* monoclinic beryllium zinc telluride BeZnTe$_2$ [Cm, #8]: DFT-PBEsol energy difference ΔE with respect to the Pna21 ordered configuration 22.75 meV/atom
* CdHgS2 [Cm]: optB88-vdW (remark: doubtful: it includes the strain energy of another functional's geometry) energy difference ΔE with respect to the Pna21 ordered configuration -0.313 meV/atom